Simulation summary

| formula | symmetry | system | method | remark | result |
|---|---|---|---|---|---|
| the gas-phase dissociation GeH2(NMe2) → GeH2 + NMe2 | - | - | B2GP-PLYP-D3(BJ)//ωB97X-D3(BJ) | not checked against measurements | bond dissociation energy at 0 K 2.19 eV |
| Al2O3 | - | recoiling Al atom, corundum structure, bonded to 6 O, 190-atom cell at 0 K, kicked about 3° off the line of one of its bonds, towards that neighbour, 3° from pointing at a bonded neighbour, 115° from the c axis, on a line that passes 0.1 Å from the O atom 1.9 Å ahead | r²SCAN molecular dynamics | - | maximum kinetic energy of any atom other than the PKA at a recoil energy of 11.9 eV 5.9 eV; maximum kinetic energy of any atom other than the PKA at a recoil energy of 17.2 eV 9.4 eV; maximum kinetic energy of any atom other than the PKA at a recoil energy of 20.6 eV 11.8 eV; maximum kinetic energy of any atom other than the PKA at a recoil energy of 24.8 eV 14.8 eV; maximum kinetic energy of any atom other than the PKA at a recoil energy of 29.7 eV 18.4 eV; maximum kinetic energy of any atom other than the PKA at a recoil energy of 35.7 eV 23.0 eV |
| hexagonal YPdZn | P6̄2m | r2SCAN-optimized geometry | PBEsol + Boltzmann transport with a constant relaxation time | the same calculation in r2SCAN missed its lab check on Hall coefficients for a constant mean free path; a component's sign depends on the scattering that is assumed; so anisotropic that a polycrystal's value can lie far from the mean | normal Hall coefficient at 295 K (low field along a, negative for n-type conduction) -1.80 ×10⁻¹⁰ m³/C; low-field ordinary Hall coeff. (295 K, B ∥ c, n-type negative) -5.67 ×10⁻¹⁰ m³/C; ordinary ⟨RH⟩ (295 K, B → 0, orientation average) -3.09 ×10⁻¹⁰ m³/C |
| amorphous HfF₄ | - | reaction Hf* + 4 F* + 2 SiH4(g) → Hf vacancy + HfH2F2(g) + 2 SiH3F(g) at a top Hf atom (originally bonded to 6 F), lateral cell area of 1.39 nm² | ωB97M-V//r²SCAN+rVV10 | r2SCAN+rVV10 missed its lab check on which materials etch; one site of one small amorphous model | overall reaction energy per atom removed 5.04 eV |